crystal; symmetry; functional; crystal density [g/cc]; decomposition energy (negative if stable) [meV atom⁻¹]; energy of cohesion [eV/atom]; density of states at the Fermi level [per eV per atom]
Ni2AlSi2; P-3m1; r²SCAN; 5.32; 97; 4.87; 0.24
NaHf2NS2; P-3m1, no. 164; r²SCAN; 7.80; 47; 5.82; 0.12